| compound | space group | case | theory | remark | result |
|---|---|---|---|---|---|
| bare Ru(0001) | - | band of the symmetric Si-C stretch of CH3 bonded to Ru and Si (one mode per cell) at the reacting site after the step SiHMe3 → SiMe3* + H*, 1.0 nm² cell | rev-vdW-DF2 | such values missed their lab check in r2SCAN+rVV10; the product may have lower forms | harmonic wavenumber 556 cm-1 |
| hydroxylated α-cristobalite SiO₂(101) (single silanols, 4.9 OH/nm²) | - | band of the C-H stretch of CH bonded to two C and Hf (mixed with the O-H stretch of hydrogen-bonded OH bonded to Si; 11 modes per cell) at the reacting site after the step O-Hf(C5H5)2Cl* + H2O → O-Hf(C5H5)2(OH)* + HCl (earlier: HfCp2Cl2 binds at O-H and loses Cl as HCl), cell area 1.6 nm² | DFT (PBEsol) | such values missed their lab check in r2SCAN+rVV10; another conformer than in r2SCAN+rVV10; the product may have lower forms | harmonic wavenumber (intensity-weighted mean) 3089 cm-1 |
| alpha-Al2O3 | R-3c | C on Al's site next to a vacancy of Al, charge +2, C1 but nearly C3 symmetry, local vibrational mode: the highest of 3 | RPBE at r²SCAN's lattice | its lab check passed, but had no case like this; the ground state's spin is unsure | harmonic wavenumber 1455 cm-1 |
| otherwise hydrogen-covered silicon (110) face | - | band of the antisymmetric Sn-Cl stretch of Cl bonded to Sn (2 modes per cell) at the reacting site after the step SnCl4(g) → SnCl3* + Cl* (at two bonded surface atoms (bare Si and bare Si)), cell area 1.3 nm² | DFT (PBEsol) | the product may have lower forms | harmonic wavenumber (intensity-weighted mean) 345 cm-1 |
| bare Ir(111) surface | - | band of the antisymmetric C-H stretch of CH2 bonded to C and Zn (mixed with the antisymmetric C-H stretch of CH3 bonded to C; one mode per cell) at the reacting site after the step ZnEt2 → ZnEt* + Et*, cell area 1.0 nm² | DFT (PBEsol) | such values missed their lab check in r2SCAN+rVV10; the product may have lower forms | harmonic wavenumber 3023 cm-1 |
| GaAs (gallium(III) arsenide) | - | pair made of substitutional beryllium on the gallium site and substitutional tin on the gallium site, charge 0, Cs symmetry, local vibrational mode: the highest of 3 | HSE06 at r²SCAN's lattice | - | harmonic wavenumber (64-site cell, one k-point) 494 cm-1 |
| 2H-MoS2 | P63/mmc | C on S's site next to W on Mo's site, 2H polytype, at the measured lattice, charge -1, Cs symmetry, local vibrational mode: the 2nd highest of 3 | hybrid DFT (HSE06) | - | harmonic wavenumber 596 cm-1 |
| GaN (gallium(III) nitride) | - | pair made of substitutional scandium on the gallium site and a beryllium interstitial defect, charge +2, Cs symmetry, local vibrational mode: the 3rd highest of 7, mostly of atoms other than the defect's Be, in a phonon gap | RPBE at r²SCAN's lattice | its lab check passed, but had no case like this | harmonic wavenumber 502 cm-1 |